Simulation summary

NbAu4Ag (P4/mmm, tetragonal); MACE-MPA-0 (machine-learned potential) (remark: without LO-TO splitting); highest phonon wavenumber at q = 0 (without LO–TO splitting): 184 cm^-1
NbW3Mo2 (P4/mmm, tetragonal); GGA-PBEsol (remark: without LO-TO splitting); highest phonon wavenumber at q = 0 (without LO–TO splitting): 263 cm^-1
Sc2Pd3Sn2 (R3m, rhombohedral); PET-OMat-S (machine-learned potential) (remark: without LO-TO splitting); highest phonon wavenumber at q = 0 (without LO–TO splitting): 219 cm^-1
CsPo (P63/mmc, hexagonal); GGA-PBEsol (remark: without LO-TO splitting); highest phonon wavenumber at q = 0 (without LO–TO splitting): 69 cm^-1
SrAsH (P21/m, monoclinic); GGA-PBEsol (remark: without LO-TO splitting); highest phonon wavenumber at q = 0 (without LO–TO splitting): 1863 cm^-1
BaSrPtZn (R3m, rhombohedral); SevenNet-0 (machine-learned potential) (remark: without LO-TO splitting); highest phonon wavenumber at q = 0 (without LO–TO splitting): 154 cm^-1
BaYCo4P4 (P4/mmm); PET-OMat-S (machine-learned potential) (remark: without LO-TO splitting); highest phonon wavenumber at q = 0 (without LO–TO splitting): 359 cm^-1
Co4Ga3Al (P4/mmm, tetragonal); GGA-PBEsol (remark: without LO-TO splitting); highest phonon wavenumber at q = 0 (without LO–TO splitting): 369 cm^-1
MgBeSe2 (I-42d, tetragonal); SevenNet-l3i5+D3(BJ) (machine-learned potential) (remark: without LO-TO splitting); highest phonon wavenumber at q = 0 (without LO–TO splitting): 524 cm^-1
BaPt2Zn2 (I4/mmm); MACE-MPA-0 (machine-learned potential) (remark: without LO-TO splitting); highest phonon wavenumber at q = 0 (without LO–TO splitting): 150 cm^-1
In6Ga2TeSe7 (Cm, monoclinic); PET-OMat-S+D3(BJ) (machine-learned potential) (remark: without LO-TO splitting); highest phonon wavenumber at q = 0 (without LO–TO splitting): 248 cm^-1
In3GaN2As2 (Cm, monoclinic); GGA-PBEsol (remark: without LO-TO splitting); highest phonon wavenumber at q = 0 (without LO–TO splitting): 531 cm^-1